1. I4$_{1}$/amd YSi$_{2}$(001) on P2$_{1}$2$_{1}$2$_{1}$ BaGeO$_{3}$(001), coincidence cell 2: r2SCAN+rVV10 (remark: this method failed a lab check: work of separation) work of separation 0.611 J/m²
2. P6/mmm ScB$_{2}$(0001) on a Pm$\bar{3}$m SrTiO$_{3}$(100) substrate, coincidence cell 3: r2SCAN+rVV10 with HSE06 band edges (remark: this method failed a lab check: a barrier's change between two metals on one substrate) electron barrier -0.00300 eV, hole barrier 3.34 eV
3. WSi$_{2}$–AlP(110) interface: r²SCAN interface energy 1.96 J/m²
4. P6$_{3}$/mmc SrIn$_{2}$P$_{2}$(0001) on top of R$\bar{3}$c Al$_{2}$O$_{3}$(01$\bar{1}$2), coincidence cell 2: r2SCAN+rVV10 with HSE06 band edges valence offset (film less substrate) 4.65 eV, conduction offset (film less substrate) -2.55 eV
5. R32 Ni3Se2(01-12) on P21/c SrBiO3(010): r2SCAN+rVV10 with HSE06 band edges (remark: this method failed a lab check: a barrier's change between two metals on one substrate) electron barrier 0.544 eV, hole barrier 0.546 eV
6. R$\bar{3}$m RbSmS$_{2}$(10$\bar{1}$4) on top of Pn$\bar{3}$m Cu$_{2}$O(110): r2SCAN+rVV10 with HSE06 band edges (remark: 4f levels left out) valence offset (film less substrate) -0.929 eV, conduction offset (film less substrate) 0.208 eV
7. Ga–CdTe(001) interface: r²SCAN interface energy 0.405 J/m²
8. a-HfO$_{2}$ with a Pt$_{3}$Ta metal gate: r²SCAN (remark: a learned potential made the glass) work function of the parted electrode 4.73 eV, unrelaxed work of separation 2.14 J/m²
9. P$\bar{3}$m1 Ti$_{2}$O(0001) on Im$\bar{3}$m W(111), coincidence cell 2: r2SCAN+rVV10 work of separation 4.80 J/m², shortest distance across 2.39 Å, contact potential 0.412 eV
10. F-43m CdSe(100) on Pnma MoO3(100): r2SCAN+rVV10 work of separation 0.219 J/m², shortest distance across 2.64 Å, interface dipole -0.962 eV
11. Pm$\bar{3}$m HoTl(110) on Ima2 Ca$_{2}$Al$_{2}$O$_{5}$(010): r2SCAN+rVV10 (remark: this method failed a lab check: work of separation) work of separation 2.10 J/m²
12. Fm$\bar{3}$m Pt(111) on a Pnma CaH$_{2}$(100) substrate: r2SCAN+rVV10 with HSE06 band edges (remark: this method failed a lab check: a barrier's change between two metals on one substrate) electron barrier 1.73 eV, hole barrier 2.40 eV
13. Fe3Al(100)/LiCoO2(10-14): r2SCAN+rVV10 (remark: this method failed a lab check: work of separation) work of separation 3.54 J/m²
14. Pnma LaLuO$_{3}$(100) on Fd$\bar{3}$m Ge(110): r2SCAN+rVV10 work of separation 1.41 J/m², shortest distance across 1.88 Å, interface dipole -1.57 eV
15. Pnma Co$_{2}$Si(001) on a R$\bar{3}$m YOF(0001) substrate, coincidence cell 2: r2SCAN+rVV10 with HSE06 band edges (remark: this method failed a lab check: a barrier's change between two metals on one substrate) electron barrier 3.06 eV, hole barrier 3.60 eV
16. R-3m PdCoO2(01-15) on R-3m Bi2Se3(0001): r2SCAN+rVV10 (remark: this method failed a lab check: work of separation) work of separation 1.33 J/m²
17. Rh$_{2}$Si–GaAs(110) interface: r²SCAN interface energy 0.717 J/m²
18. P$\bar{6}$m2 MoP(10$\bar{1}$1) on P6$_{3}$/mmc Co(0001): r2SCAN+rVV10 work of separation 4.16 J/m², shortest distance across 2.34 Å, contact potential -0.778 eV
19. a-Al$_{0.5}$Hf$_{0.5}$O$_{1.07}$N$_{0.46}$/GaN: r²SCAN (remark: a learned potential made the glass) insulator density 6.77 g/cm³, insulator's optical permittivity 4.16
20. R-3m RbLaS2(10-14) on P63/mmc MoTe2(0001): r2SCAN+rVV10 with HSE06 band edges valence offset (film less substrate) -0.500 eV, conduction offset (film less substrate) 1.72 eV
21. Fm$\bar{3}$m Ca(100) on a Fm$\bar{3}$m BaO(100) substrate: r2SCAN+rVV10 with HSE06 band edges (remark: this method failed a lab check: a barrier's change between two metals on one substrate) electron barrier 0.0498 eV, hole barrier 3.18 eV
22. P$\bar{3}$m1 CaMg$_{2}$Sb$_{2}$(0001) on Fm$\bar{3}$m Cs$_{2}$GeF$_{6}$(111): r2SCAN+rVV10 work of separation 0.230 J/m², shortest distance across 2.14 Å, interface dipole 1.58 eV
23. Fm-3m Co(110) on I4/mcm W5Si3(110): r2SCAN+rVV10 work of separation 5.30 J/m², shortest distance across 2.23 Å, contact potential -0.0700 eV
24. Fm-3m Cu(110) on I-42d CuBSe2(110): r2SCAN+rVV10 with HSE06 band edges (remark: this method failed a lab check: a barrier's change between two metals on one substrate) electron barrier 1.64 eV, hole barrier 0.708 eV
25. Pnma Ir$_{3}$Si$_{4}$(100) on Im$\bar{3}$m W(111): r2SCAN+rVV10 work of separation 4.70 J/m², shortest distance across 2.43 Å, contact potential 0.658 eV
26. a-Al$_{0.8}$Mg$_{0.2}$O$_{0.85}$N$_{0.37}$/4H-SiC: r2SCAN with hybrid band edges (remark: a learned potential made the glass) hole barrier 1.52 eV
27. Bi4Ge3O12 (I-43d): r²SCAN strain at the best match to Ge(001) that keeps its symmetry 23.9 %, strain at the best simple match to Ge(001) that keeps its symmetry 23.9 %, strain at the best simple match to Ge(001) 17.3 %
28. HfSiS–ML WSi$_{2}$N$_{4}$ interface: r2SCAN+rVV10 with HSE06 band edges (remark: this method failed a lab check: a barrier's change between two contacts, against spectra) electron barrier 1.82 eV, hole barrier 0.875 eV
29. Fd$\bar{3}$m Si(100) on top of Fd$\bar{3}$m Ge(110), coincidence cell 4: r2SCAN+rVV10 with HSE06 band edges valence offset (film less substrate) -0.573 eV, conduction offset (film less substrate) -0.128 eV; vs measured: the interface of Ge with Si: valence band offset = 0.78 eV (Ge's edge is the higher, unstrained, derived from SiGe alloys assuming core levels as reference, spatially resolved EELS); the interface of Si with Ge: conduction band offset = 0.12 eV (Si's edge is the higher, 298 K, n-n heterojunction, Ge grown on cleaved Si, capacitance-voltage)
30. P6$_{3}$/m PrBr$_{3}$(10$\bar{1}$0) on Fd$\bar{3}$m Si(111): r2SCAN+rVV10 shortest distance across 2.45 Å
31. GaSc$_{4}$Te$_{3}$ (Pm$\bar{3}$m): r2SCAN+rVV10 bulk modulus 71 GPa
32. Fm-3m BaO(100) on Fd-3m Ge(110), fit 2: r2SCAN+rVV10 work of separation 0.787 J/m², shortest distance across 1.88 Å, interface dipole -2.67 eV